DFT results

Compound  Symmetry  Functional  Result
I  Immm, orthorhombic  r²SCAN+rVV10  ε″ (interband, 0.5 eV) 1.7; ε″ (interband, 0.75 eV) 1.3; ε″ (interband, 1 eV) 0.78; ε″ (interband, 1.25 eV) 0.50; ε″ (interband, 1.5 eV) 0.30; ε″ (interband, 2 eV) 0.11
Au2InGaTe4  I-4, tetragonal  r²SCAN+rVV10  opaque-surface solar absorptance α_sol 63 %; light transmittance τv of a 10 nm layer 46 %; hyperbolic bandwidth 0.00 eV; interband ε2 averaged over 800–2500 nm 6.3